DFT results

Hg₃AsCl₃ in Pm by r²SCAN -> ρ 6.219 g/cm^3, mean nearest-neighbour distance 2.548 Å, a-axis lattice constant 6.693 Å, lattice parameter b 4.598 Å, c-axis length 6.979 Å, lattice angle β of the conventional cell 103.3 degrees
ScRh2CuB in P4/mmm by PET-OMat-S (machine-learned potential) -> Voigt–Reuss–Hill shear modulus 50.43 GPa, Young's modulus (Voigt–Reuss–Hill average) 137.6 GPa, elastic tensor component C11 336.4 GPa, elastic tensor component C12 124.3 GPa, elastic tensor component C13 75.80 GPa, elastic tensor component C33 306.5 GPa